Calculated properties

formula, symmetry, system, functional, remark, energy relative to the Imm2 ordering with 29% unlike pairs [meV/atom]
Hg5S2Se2Te, I-4m2, "Imm2 ordering, 57% unlike pairs", DFT (PBE), -, -1.135
In7P5As2, Imm2, Imm2 order with 43% unlike pairs, DFT (PBE), doubtful: it includes the strain energy of another functional's geometry, 0.219